{"compound": "GaAs (gallium(III) arsenide)", "system": "vacancy–B complex (VAs–BGa), charge 0, spin 1/2, about Cs symmetry, nucleus: As with 4 Ga at 2.45 to 2.46 Å, 5.87 Å from the atom with the most spin, mean of 2 alike", "method": "HSE06", "remark": "this charge is never the stable one; the isotropic part lacks core polarization; in a test radical the isotropic part was over 25% off the all-electron value", "isotropic ⁷⁵As hyperfine coupling a [MHz]": 80.9, "axial ⁷⁵As hyperfine coupling b (A∥ = a + 2b) [MHz]": 5.97}